DFT results

cubic NaAs2 (space group Fd-3m) by SevenNet-0 (machine-learned potential) => elastic modulus C11 36.24 GPa, elastic modulus C12 47.66 GPa, elastic modulus C44 0.57 GPa